Relaxed structures from a DFT study of interstitial Ti at the perfect screw dislocation in Si (Fd-3m)

They can include metastable forms and reference structures, such as a clean host or a free molecule. Learned potentials proposed many of the starting structures, and made any amorphous part.

The defect in the dipole's cell (Si576Ti, charge +1, net moment 3 μB), relaxed in r2SCAN:
577
Lattice="20.3435 -18.8596 1.9249 19.8426 18.8596 -1.9245 0 0 15.3992" pbc="T T T"
Si 28.885 9.817 -0.952
Si 13.284 8.964 -0.69
Si 26.651 9.076 -0.729
Si 13.279 6.609 -0.625
Si 15.504 9.77 -0.552
Si 24.41 13.009 -0.573
Si 17.762 5.875 -0.46
Si 24.434 5.927 -0.526
Si 19.972 9.039 -0.492
Si 22.193 9.845 -0.533
Si 15.504 12.128 -0.521
Si 22.188 12.203 -0.484
Si 19.98 6.682 -0.448
Si 17.721 12.933 -0.447
Si 17.79 3.522 -0.319
Si 17.701 15.289 -0.319
Si 19.913 16.103 -0.294
Si 13.57 -0.451 0.049
Si 15.735 0.364 -0.028
Si 39.065 0.384 0.004
Si 19.853 18.455 -0.049
Si 5.597 0.441 0.079
Si 28.781 0.508 0.3
Si 24.643 -3.507 0.397
Si 13.504 -2.81 0.36
Si 5.488 2.785 0.357
Si 26.864 -2.701 0.54
Si 34.573 3.419 0.51
Si 11.318 -3.698 0.644
Si 32.295 2.613 0.561
Si 7.72 3.509 0.607
Si 11.303 -6.017 0.72
Si 7.712 5.883 0.703
Si 29.144 -6.672 0.838
Si 30.006 6.678 0.876
Si 30.012 9.037 0.928
Si 9.052 -6.683 1.046
Si 9.926 6.652 1.05
Si 9.926 9.015 0.97
Si 31.358 -5.904 1.183
Si 27.753 6.009 1.18
Si 12.161 9.759 1.191
Si 25.542 9.85 1.244
Si 31.35 -3.529 1.278
Si 12.204 2.678 1.35
Si 27.723 3.691 1.275
Si 14.409 5.844 1.347
Si 25.543 12.215 1.303
Si 6.763 -2.664 1.378
Si 16.631 6.644 1.44
Si 23.32 6.708 1.41
Si 16.625 9 1.389
Si 23.315 9.065 1.375
Si 18.845 9.805 1.432
Si 14.379 12.91 1.39
Si 4.545 -3.487 1.5
Si 33.582 -2.807 1.524
Si 25.546 2.79 1.539
Si 14.425 3.486 1.493
Si 21.101 5.903 1.485
Si 18.838 12.16 1.472
Si 21.056 12.967 1.464
Si 10.286 -0.548 1.602
Si 18.913 2.735 1.64
Si 21.124 3.547 1.619
Si 21.029 15.32 1.602
Si 33.466 -0.461 1.805
Si 25.496 0.431 1.845
Si 23.331 -0.384 1.92
Si 35.698 0.335 1.902
Si 2.199 0.416 1.904
Si 12.405 0.355 1.883
Si 18.988 0.385 1.906
Si 16.781 -0.43 1.955
Si 6.677 -0.339 2.026
Si 19.163 -16.125 2.173
Si 21.373 -15.305 2.198
Si 21.278 -3.54 2.21
Si 16.833 -2.783 2.187
Si 21.353 -12.951 2.332
Si 19.09 -6.698 2.339
Si 21.308 -5.894 2.349
Si 14.62 -3.585 2.291
Si 23.488 -2.725 2.257
Si 4.364 3.575 2.283
Si 16.888 -12.216 2.368
Si 23.57 -12.147 2.407
Si 16.879 -9.857 2.428
Si 23.568 -9.79 2.44
Si 19.102 -9.055 2.38
Si 14.633 -5.94 2.422
Si 35.708 2.667 2.35
Si 14.661 -13.001 2.497
Si 25.79 -6.629 2.514
Si 10.153 -2.771 2.512
Si 12.4 -9.074 2.645
Si 25.787 -8.984 2.577
Si 12.414 -6.727 2.635
Si 28.039 -3.498 2.584
Si 31.133 3.497 2.567
Si 28.027 -5.866 2.702
Si 8.814 2.868 2.654
Si 31.142 5.856 2.72
Si 28.798 0.557 2.819
Si 8.711 0.562 2.931
Si 28.885 9.833 2.909
Si 7.932 -5.865 3.038
Si 11.059 5.849 3.043
Si 32.507 -6.75 3.106
Si 28.893 2.863 3.098
Si 26.657 9.075 3.15
Si 7.945 -3.497 3.155
Si 30.247 -2.775 3.225
Si 11.062 3.483 3.183
Si 13.284 6.634 3.231
Si 26.654 6.718 3.167
Si 13.277 8.996 3.166
Si 24.432 5.932 3.334
Si 15.504 9.778 3.297
Si 22.19 9.837 3.315
Si 15.497 12.133 3.327
Si 24.407 12.999 3.266
Si 34.711 -3.594 3.443
Si 17.755 5.868 3.388
Si 19.975 6.676 3.399
Si 19.969 9.032 3.355
Si 22.186 12.195 3.363
Si 17.717 12.935 3.405
Si 36.925 -2.793 3.548
Si 3.395 -2.719 3.481
Si 15.563 2.698 3.475
Si 17.779 3.512 3.527
Si 24.444 3.578 3.464
Si 17.697 15.29 3.535
Si 22.237 2.766 3.567
Si 19.907 16.104 3.561
Si 26.763 -0.344 3.717
Si 3.243 -0.379 3.818
Si 36.879 -0.44 3.781
Si 15.606 0.356 3.83
Si 22.289 0.416 3.834
Si 39.085 0.382 3.831
Si 19.836 18.454 3.825
Si 13.38 -0.458 3.931
Si 20.1 -0.403 3.86
Si 5.408 0.436 3.897
Si 32.494 0.353 3.853
Si 22.497 -16.095 4.098
Si 18.061 -15.338 4.139
Si 17.952 -3.568 4.127
Si 20.163 -2.754 4.105
Si 30.377 -0.555 4.139
Si 24.635 -3.489 4.243
Si 13.49 -2.802 4.21
Si 5.475 2.794 4.208
Si 18.008 -12.983 4.278
Si 24.69 -12.931 4.334
Si 20.231 -12.178 4.265
Si 20.224 -9.821 4.308
Si 22.446 -9.017 4.35
Si 15.756 -6.723 4.334
Si 22.439 -6.658 4.299
Si 17.975 -5.923 4.258
Si 34.505 3.495 4.275
Si 15.758 -9.08 4.367
Si 24.661 -5.851 4.395
Si 26.854 -2.669 4.362
Si 32.289 2.675 4.387
Si 13.522 -12.229 4.45
Si 26.912 -12.15 4.506
Si 13.538 -9.878 4.511
Si 26.912 -9.796 4.518
Si 11.257 -3.52 4.46
Si 7.659 3.685 4.494
Si 11.262 -5.894 4.561
Si 7.672 6.004 4.568
Si 29.147 -6.687 4.693
Si 30.009 6.659 4.704
Si 29.141 -9.045 4.765
Si 9.93 9.024 4.822
Si 30.015 9.021 4.772
Si 9.047 -6.663 4.905
Si 9.924 6.666 4.895
Si 31.399 -6.025 5.017
Si 27.796 5.886 5.042
Si 31.411 -3.706 5.091
Si 27.8 3.512 5.139
Si 12.159 9.774 5.068
Si 25.526 9.874 5.093
Si 6.772 -2.696 5.199
Si 12.214 2.649 5.228
Si 14.409 5.831 5.194
Si 16.626 8.998 5.237
Si 23.309 9.067 5.227
Si 25.529 12.227 5.156
Si 14.383 12.907 5.249
Si 4.551 -3.504 5.337
Si 14.434 3.469 5.347
Si 21.093 5.906 5.334
Si 16.631 6.639 5.29
Si 23.31 6.71 5.262
Si 18.848 9.803 5.28
Si 18.843 12.159 5.319
Si 21.062 12.969 5.312
Si 33.596 -2.817 5.374
Si 25.571 2.785 5.387
Si 21.041 15.326 5.448
Si 8.691 0.532 5.451
Si 18.904 2.736 5.486
Si 21.113 3.552 5.467
Si 33.662 -0.458 5.684
Si 6.572 -0.372 5.731
Si 18.967 0.384 5.732
Si 25.684 0.441 5.663
Si 16.778 -0.434 5.759
Si 23.46 -0.375 5.762
Si 2.199 0.413 5.803
Si 35.827 0.356 5.762
Si 12.301 0.324 5.878
Si 19.179 -16.128 6.03
Si 21.387 -15.314 6.048
Si 16.825 -2.784 6.027
Si 14.614 -3.592 6.135
Si 21.289 -3.53 6.064
Si 23.505 -2.717 6.115
Si 35.681 2.696 6.112
Si 4.364 3.574 6.14
Si 21.356 -12.958 6.179
Si 16.885 -12.208 6.226
Si 19.102 -9.049 6.233
Si 19.094 -6.693 6.192
Si 21.314 -5.886 6.201
Si 14.663 -13.007 6.328
Si 23.575 -12.154 6.256
Si 16.88 -9.851 6.277
Si 23.567 -9.798 6.288
Si 14.631 -5.946 6.262
Si 25.794 -9.016 6.421
Si 12.407 -6.726 6.435
Si 25.786 -6.654 6.357
Si 28.007 -3.504 6.406
Si 8.823 2.754 6.36
Si 31.114 3.483 6.431
Si 12.402 -9.082 6.451
Si 28.011 -5.87 6.545
Si 10.162 -2.881 6.507
Si 31.133 5.851 6.561
Si 30.356 -0.584 6.657
Si 28.886 9.818 6.75
Si 10.267 -0.575 6.782
Si 7.915 -5.86 6.897
Si 30.255 -2.89 6.932
Si 11.043 5.845 6.886
Si 32.503 -6.731 7.004
Si 7.915 -3.496 7.035
Si 11.03 3.478 7.005
Si 26.648 6.728 6.966
Si 13.284 8.964 7.01
Si 26.652 9.076 6.971
Si 28.909 2.756 7.08
Si 13.279 6.609 7.074
Si 15.504 9.769 7.147
Si 24.41 13.009 7.127
Si 17.762 5.876 7.241
Si 24.434 5.927 7.174
Si 19.972 9.038 7.209
Si 22.192 9.844 7.168
Si 15.504 12.126 7.177
Si 22.188 12.202 7.216
Si 34.711 -3.601 7.296
Si 3.415 -2.722 7.324
Si 15.58 2.706 7.334
Si 24.444 3.572 7.304
Si 19.98 6.682 7.253
Si 17.722 12.928 7.253
Si 36.922 -2.794 7.406
Si 22.234 2.766 7.406
Si 17.79 3.522 7.382
Si 17.703 15.282 7.381
Si 19.913 16.101 7.406
Si 32.392 0.315 7.556
Si 22.286 0.413 7.637
Si 13.57 -0.452 7.749
Si 3.373 -0.378 7.677
Si 20.08 -0.403 7.686
Si 26.663 -0.373 7.708
Si 36.882 -0.445 7.667
Si 15.735 0.364 7.672
Si 39.067 0.381 7.704
Si 19.854 18.453 7.652
Si 5.598 0.44 7.779
Si 22.497 -16.094 7.961
Si 18.045 -15.337 7.981
Si 17.943 -3.563 7.973
Si 20.154 -2.753 7.951
Si 28.782 0.531 7.984
Si 18.018 -12.984 8.122
Si 20.236 -12.178 8.111
Si 22.439 -6.663 8.148
Si 17.967 -5.919 8.106
Si 24.644 -3.505 8.097
Si 13.504 -2.81 8.06
Si 5.49 2.785 8.057
Si 34.513 3.476 8.079
Si 24.693 -12.93 8.192
Si 20.226 -9.822 8.155
Si 15.752 -9.078 8.215
Si 22.447 -9.019 8.197
Si 15.747 -6.722 8.184
Si 24.661 -5.863 8.242
Si 26.865 -2.697 8.239
Si 32.301 2.639 8.201
Si 13.52 -12.224 8.288
Si 11.318 -3.699 8.345
Si 7.72 3.509 8.307
Si 26.908 -12.129 8.403
Si 13.523 -9.86 8.351
Si 26.909 -9.779 8.396
Si 11.304 -6.017 8.421
Si 7.712 5.883 8.402
Si 29.144 -6.673 8.537
Si 29.145 -9.036 8.617
Si 30.012 6.671 8.552
Si 30.02 9.031 8.624
Si 9.053 -6.683 8.747
Si 9.926 6.651 8.749
Si 9.926 9.015 8.67
Si 31.359 -5.907 8.883
Si 27.744 3.687 8.946
Si 27.76 6.005 8.876
Si 12.161 9.758 8.891
Si 25.543 9.851 8.943
Si 31.351 -3.532 8.977
Si 12.204 2.678 9.05
Si 14.409 5.844 9.047
Si 25.543 12.215 9.003
Si 6.763 -2.665 9.079
Si 16.631 6.644 9.14
Si 23.322 6.708 9.11
Si 16.625 9 9.089
Si 23.316 9.065 9.076
Si 18.845 9.804 9.133
Si 14.38 12.906 9.09
Si 4.544 -3.488 9.2
Si 33.586 -2.818 9.222
Si 25.562 2.792 9.233
Si 14.424 3.487 9.193
Si 21.103 5.903 9.186
Si 18.838 12.159 9.174
Si 21.056 12.966 9.164
Si 10.285 -0.547 9.303
Si 18.914 2.735 9.341
Si 21.125 3.547 9.319
Si 21.029 15.319 9.303
Si 33.48 -0.476 9.493
Si 25.499 0.434 9.543
Si 23.334 -0.383 9.619
Si 35.705 0.332 9.595
Si 2.2 0.415 9.604
Si 12.405 0.355 9.583
Si 18.988 0.385 9.605
Si 16.781 -0.431 9.655
Si 6.677 -0.339 9.727
Si 19.167 -16.126 9.871
Si 21.376 -15.305 9.899
Si 21.278 -3.54 9.909
Si 16.832 -2.783 9.886
Si 35.69 2.679 9.91
Si 21.355 -12.951 10.027
Si 19.09 -6.699 10.037
Si 21.308 -5.894 10.048
Si 14.62 -3.587 9.99
Si 23.489 -2.724 9.956
Si 4.365 3.574 9.983
Si 16.885 -12.217 10.069
Si 23.572 -12.147 10.105
Si 16.879 -9.859 10.12
Si 23.568 -9.79 10.138
Si 19.1 -9.055 10.079
Si 14.632 -5.942 10.12
Si 14.661 -13.022 10.156
Si 25.791 -6.628 10.213
Si 10.153 -2.77 10.212
Si 31.145 3.483 10.239
Si 12.411 -9.086 10.322
Si 25.788 -8.983 10.276
Si 12.417 -6.738 10.331
Si 28.04 -3.497 10.282
Si 28.028 -5.865 10.401
Si 8.814 2.868 10.354
Si 31.151 5.845 10.4
Si 28.804 0.558 10.504
Si 8.71 0.563 10.631
Si 28.89 9.83 10.602
Si 7.932 -5.866 10.738
Si 11.059 5.849 10.743
Si 32.508 -6.752 10.806
Si 28.903 2.863 10.781
Si 26.659 9.076 10.847
Si 7.946 -3.497 10.855
Si 30.249 -2.776 10.922
Si 11.062 3.483 10.883
Si 13.283 6.634 10.931
Si 26.66 6.72 10.86
Si 13.277 8.996 10.866
Si 24.438 5.932 11.033
Si 15.504 9.778 10.998
Si 22.19 9.838 11.015
Si 15.497 12.133 11.028
Si 24.407 12.999 10.966
Si 34.713 -3.599 11.143
Si 17.756 5.868 11.088
Si 19.975 6.676 11.099
Si 19.969 9.032 11.056
Si 22.186 12.195 11.063
Si 17.716 12.936 11.105
Si 36.926 -2.795 11.245
Si 3.395 -2.72 11.181
Si 15.563 2.698 11.175
Si 17.779 3.512 11.227
Si 24.453 3.578 11.157
Si 17.695 15.292 11.236
Si 22.243 2.767 11.266
Si 19.905 16.104 11.261
Si 26.77 -0.342 11.414
Si 3.243 -0.38 11.519
Si 36.88 -0.443 11.475
Si 32.517 0.322 11.545
Si 15.606 0.356 11.53
Si 22.291 0.416 11.532
Si 39.084 0.38 11.531
Si 19.835 18.454 11.526
Si 13.38 -0.458 11.631
Si 20.101 -0.402 11.559
Si 5.408 0.436 11.598
Si 22.499 -16.096 11.798
Si 18.054 -15.339 11.834
Si 17.952 -3.568 11.826
Si 20.164 -2.754 11.804
Si 30.381 -0.551 11.828
Si 24.636 -3.488 11.942
Si 13.49 -2.802 11.908
Si 5.475 2.794 11.908
Si 34.559 3.467 11.875
Si 18.021 -12.984 11.966
Si 24.69 -12.932 12.033
Si 20.24 -12.177 11.962
Si 20.226 -9.82 12.005
Si 22.448 -9.016 12.049
Si 15.757 -6.724 12.031
Si 22.44 -6.657 11.998
Si 17.975 -5.923 11.956
Si 13.531 -12.239 12.12
Si 15.76 -9.081 12.061
Si 24.662 -5.85 12.094
Si 26.856 -2.668 12.06
Si 32.271 2.629 12.054
Si 26.913 -12.15 12.205
Si 13.543 -9.885 12.197
Si 26.912 -9.796 12.218
Si 11.257 -3.522 12.158
Si 7.659 3.685 12.194
Si 11.263 -5.895 12.253
Si 7.671 6.004 12.268
Si 29.147 -6.687 12.392
Si 30.019 6.652 12.389
Si 29.141 -9.045 12.465
Si 9.93 9.025 12.522
Si 30.014 9.017 12.469
Si 9.049 -6.666 12.604
Si 9.923 6.667 12.595
Si 31.399 -6.026 12.717
Si 27.801 5.891 12.741
Si 31.409 -3.707 12.79
Si 27.806 3.517 12.824
Si 12.159 9.775 12.768
Si 25.528 9.874 12.791
Si 6.772 -2.696 12.899
Si 12.214 2.649 12.927
Si 14.408 5.832 12.894
Si 16.626 8.998 12.937
Si 23.31 9.067 12.926
Si 25.529 12.227 12.856
Si 4.551 -3.504 13.037
Si 14.433 3.469 13.046
Si 21.095 5.906 13.033
Si 16.631 6.64 12.99
Si 23.312 6.71 12.96
Si 18.848 9.804 12.98
Si 18.842 12.161 13.019
Si 14.382 12.908 12.95
Si 21.062 12.97 13.011
Si 33.597 -2.826 13.074
Si 25.574 2.785 13.085
Si 21.04 15.327 13.148
Si 8.691 0.532 13.151
Si 18.905 2.736 13.185
Si 21.116 3.552 13.164
Si 33.661 -0.471 13.392
Si 6.572 -0.372 13.431
Si 35.821 0.349 13.45
Si 18.968 0.385 13.431
Si 25.689 0.44 13.359
Si 16.778 -0.434 13.458
Si 23.462 -0.374 13.461
Si 2.198 0.413 13.503
Si 12.301 0.324 13.577
Si 19.174 -16.13 13.722
Si 21.384 -15.314 13.745
Si 16.825 -2.784 13.726
Si 14.615 -3.591 13.834
Si 21.29 -3.529 13.763
Si 23.507 -2.716 13.814
Si 35.699 2.685 13.809
Si 4.361 3.574 13.839
Si 21.358 -12.959 13.877
Si 16.916 -12.207 13.922
Si 19.108 -9.047 13.931
Si 19.096 -6.691 13.89
Si 21.316 -5.885 13.9
Si 14.697 -12.984 13.988
Si 23.577 -12.155 13.956
Si 16.886 -9.849 13.969
Si 23.567 -9.799 13.988
Si 14.632 -5.946 13.959
Ti 33.365 4.259 13.974
Si 12.396 -9.078 14.127
Si 25.794 -9.017 14.12
Si 12.406 -6.72 14.13
Si 25.786 -6.655 14.056
Si 28.005 -3.505 14.104
Si 8.822 2.755 14.06
Si 31.025 3.428 14.148
Si 28.01 -5.871 14.244
Si 10.163 -2.881 14.204
Si 30.35 -0.587 14.345
Si 31.102 5.867 14.282
Si 10.267 -0.576 14.481
Si 7.916 -5.861 14.595
Si 30.252 -2.892 14.63
Si 11.042 5.845 14.585
Si 32.502 -6.73 14.705
Si 7.916 -3.496 14.733
Si 11.03 3.478 14.705
Si 26.648 6.728 14.665
Si 28.841 2.732 14.802
Si 34.71 -3.599 15
Si 3.414 -2.721 15.023
Si 15.58 2.706 15.033
Si 24.445 3.573 15.003
Si 36.918 -2.786 15.104
Si 22.233 2.766 15.105
Si 32.381 0.308 15.253
Si 22.287 0.413 15.335
Si 3.373 -0.378 15.377
Si 20.08 -0.403 15.385
Si 26.657 -0.378 15.408
Si 36.876 -0.433 15.368
Si 22.493 -16.093 15.659
Si 18.051 -15.33 15.675
Si 17.944 -3.561 15.672
Si 20.156 -2.752 15.65
Si 18.026 -12.981 15.825
Si 20.242 -12.176 15.812
Si 22.439 -6.663 15.848
Si 17.971 -5.916 15.806
Si 24.692 -12.93 15.893
Si 20.227 -9.822 15.855
Si 15.774 -9.07 15.913
Si 22.448 -9.019 15.897
Si 15.75 -6.713 15.883
Si 24.661 -5.864 15.941
Si 13.529 -12.119 15.995
Si 26.907 -12.129 16.104
Si 13.522 -9.779 16.053
Si 26.909 -9.779 16.096
Si 29.145 -9.036 16.317
